Calculated properties

Formula, Symmetry, Method, Enthalpy of formation [eV per atom], experimental value
La6MgSn, "Fm-3m, #225", r²SCAN, -0.30, -
WB2O6, "Cm, #8", GGA-PBEsol, -2.30, -
CaRuSi, "P4/nmm, #129", r²SCAN, -0.72, -
InCrS2, Cm, r2SCAN+rVV10, -0.80, -
B2S3, "R-3c, #167", r²SCAN, -0.40, "B2S3 (P21/c): formation enthalpy -60.3 kcal/mol (298.15 K, crystalline)"
AtCl4, "I41/amd, #141", r2SCAN+rVV10, -0.40, -
TaP, P63/mmc, r²SCAN, -0.92, -
Ac3AgGeO7, P63, r²SCAN, -2.78, -
CrVO4, "Cmmm, #65", r²SCAN, -2.43, -
Na2O, "P42/mnm, #136", r²SCAN, -1.29, Na2O (Fm-3m): formation enthalpy -414.8 kJ/mol (298 K)
Li2HgBr2, I4/mmm, r2SCAN+rVV10, -1.30, -
SrTl2In2, I4/mmm, r²SCAN, -0.30, -